DFT results

Ca2CoNi3 (C2/m), on the lattice of Ca2CoPt3 / r2SCAN / total magnetic moment per atom: 0.03 μ_B/atom